Calculated properties

* gaseous InH3: r2SCAN+rVV10 ΔE_dimerization per dimer (negative if bound) -1.21 eV